[DFT-r2SCAN] monoclinic PbMg₅Se₆ (C2/m, monoclinic): formation enthalpy = -1.29 eV atom⁻¹